compound  symmetry  system  functional  remark  result
stannite-type CZTSe  -  -  r2SCAN0  -  theoretical energy gap between occupied and unoccupied states 1.465 eV
monoclinic ZnCd5S6  Pm, monoclinic  neutral Cd vacancy (V_{Cd}) (site 2 of 5), 24-atom supercell, elemental reference states  PET-OMat-S+D3(BJ) (machine-learned potential)  -  formation energy 3.99 eV
HfTa2NbC4  Pmm2  neutral Ta vacancy (site 1 of 2), 32-atom cell, from the pure elements  HSE06  doubtful: it includes the strain energy of another functional's geometry  formation energy 5.59 eV
Ti2VNb2Cr2  C2/m  -  MACE-MPA-0 (machine-learned potential)  -  volume per atom 15.3 A^3/atom
monoclinic ordered In0.5Al0.5S  C2/m, monoclinic  Cl replacing S (Cl_{S}) (2-fold site), substituted fraction x = 1/16  HSE06  -  energy of substitution -0.23 eV
tetragonal Ag4TiSc  P4/mmm, tetragonal  -  HSE06  -  electronic density of states near the Fermi level (within about 0.2 eV) 0.290 states/eV per atom; degree of spin polarisation around EF 1.98 %; largest local spin magnetic moment μ_spin 0.954 Bohr magnetons
orthorhombic GaIrSc  Pnma, orthorhombic  (001) facet, film thickness 7.5 Å  PBEsol  -  E_surf 2.05 J/m2
Ga2AlNAs2  Cm  neutral As vacancy (next to 1 Al and 3 Ga), 36-atom cell  r2SCAN-L  -  electronic density of states near the Fermi level (within about 0.4 eV) 0.096 states/eV per atom
monoclinic aluminium niobate  -  Ta replacing Nb (Ta_{Nb}), substituted fraction x = 1/6  HSE06  doubtful: it includes the strain energy of another functional's geometry  energy of substitution -0.46 eV
Ta2PtNiCu2Al2  P-4m2  -  PBEsol  -  theoretical energy gap 0.00 eV
Cu3Ge  I4/mmm  (100) surface, 7.3 Å film  HISS  -  theoretical energy gap 0.00 eV
Nb3WC4  Fmm2  -  PET-OMat-S (machine-learned potential)  -  energy relative to the composition-weighted average of WC and NbC in their P-6m2 forms -20.43 meV/atom
orthorhombic MoZrGe  Pnma, orthorhombic  (001) facet, film thickness 16.6 Å  vdW-DF2  doubtful: it includes the strain energy of another functional's geometry  E_surf 1.70 J/m2
CsYHgSe3  Cmcm  (110) surface, 4.1 Å film  PBEsol  -  electron affinity χ 3.11 eV
orthorhombic Cu2Tl2GeTe4  Fmm2, orthorhombic  -  PBEsol  -  volume per atom 26.3 A^3/atom
trigonal RhNaS2  P-3m1, trigonal  -  SevenNet-l3i5 (machine-learned potential)  -  volume per atom 18.2 A^3/atom